Sm(IO3)3 (P21/c), S on O's site, site 4e at 0.36 0.66 0.05 | r2SCAN with HSE06 band edges (remark: further charges may be stable) | number of unpaired spins in charge state +4 0.00 | number of unpaired spins in charge state +3 1 | number of unpaired spins in charge state +2 0.00 | number of unpaired spins in charge state +1 1 | number of unpaired spins in charge state 0 0.00
orthorhombic CdCsP3O9 (Pnma, orthorhombic), Cd_i defect | r2SCAN with HSE06 band edges (remark: further charges may be stable) | number of unpaired spins in charge state +2 0.00 | number of unpaired spins in charge state +1 1 | number of unpaired spins in charge state 0 0.00